- Fr5CuO2Te in P4/mmm: PBEsol bulk modulus 20 GPa
- P<sub>2</sub>SeTe<sub>2</sub> in R-3m: PBEsol+D3 bulk modulus 52 GPa
- AsBaK in P6<sub>3</sub>/mmc: PBEsol bulk modulus 29 GPa
- ordered ZrSiSe<sub>0.5</sub>S<sub>0.5</sub> in P4mm: PET-OMAD-S (machine-learned potential) bulk modulus 118 GPa